First-principles data

[transition-state theory on rev-vdW-DF2//r²SCAN+rVV10 (no better than guessing on published processes)] bare Ru(0001) versus amorphous Si3N4 with surface densities of 4.3 nm⁻² NH2 and 4.3 nm⁻² NH, initial uptake of bis(ethylcyclopentadienyl)ruthenium after the inhibitor trimethoxy(propyl)silane (100 Pa; a full layer wherever it stays), precursor pressure at the surface 10 Pa (remark: this method missed its lab check on sticking probabilities; first steps on ideal surfaces, not a film's selectivity; one patch of a glass that a learned potential made; the slab has a lower form; this approach missed its lab check on selectivity; uptake on Ru(0001) is rough; uptake on Si3N4 is rough): log10 of the uptake rate on Ru(0001) over that on Si3N4 (150 °C) = 5.7, log10 of the uptake rate on Ru(0001) over that on Si3N4 (250 °C) = 4.6, log10 of the uptake rate on Ru(0001) over that on Si3N4 (350 °C) = 3.8